DFT results

| compound | space group | case | functional | remark | result |
|---|---|---|---|---|---|
| *SiClF₃ → *SiF₃ + *Cl on the Co/Si-terminated CoSi₂(110) facet | - | - | RPBE//rev-vdW-DF2 | the reactant is unbound in this method, so this means little | ETS − EIS, with the adsorbed reactant as initial state 0.86 eV |
| wurtzite AlN | #186 | (Nᵢ + B_Al) complex, charge -1, Cs symmetry, atom: the defect's N, with 1 B, 1 N and 3 Al as neighbours | DFT (r2SCAN) | - | highest single-atom vibrational wavenumber with all other atoms frozen 943 1/cm; single-atom vibrational frequency along the axis of intermediate stiffness with all other atoms frozen 756 1/cm; lowest principal Einstein frequency of the atom with the rest of the lattice held fixed 336 1/cm |
| hexagonal GaN | - | (S_N + Fe_Ga) complex, charge 0, Cs symmetry, local vibrational mode: the 2nd highest of 3, in a phonon gap | RPBE at r²SCAN's lattice | its lab check passed, but had no case like this | mode frequency (harmonic) 398 1/cm |
| orthorhombic IrSi | #62 | freestanding [010]-oriented nanowire, 1.33 nm in diameter,, 32 atoms per repeat, as Ir16Si16, 300 K, current along the wire | DFT (r2SCAN) | not checked against measurements | Sharvin conductance 11.4 G₀; ballistic electrical conductance divided by cross-section area 0.632 ×10¹⁵ S/m²; (G_bal/A)/(G_bal/A)_bulk 0.929; CRTA conductivity divided by the bulk value at identical τ 0.601 |